DFT results

Q: What does PBE give for a neutral O interstitial in NbW2Si6 (C2/m) (27-atom cell)?
A: The largest shift of a host atom is 0.219 Å.

Task: estimate the PBE result for the point defect Vac_O^0 (2-fold site) in tetragonal HfSnSi2O8 (I-4m2, No. 119) (simulation box of 36 atoms).
Answer: largest shift of a host atom 0.248 Å